Computed values

| compound | system | theory | remark | reaction barrier measured from the adsorbed reactant [eV] |
|---|---|---|---|---|
| reaction Ir(CH2CHCHCH2)(Cp)* → Ir(cyclo[CCHCHCHCH])(CH2CHCHCH2)* + H* on Ir(111) precovered with 1.9 (Cp) per nm² | surface cell area 1.61 nm² | rev-vdW-DF2 | this method missed its lab check on clean surfaces' barriers; the layer has a lower arrangement that the search missed | 0.33 |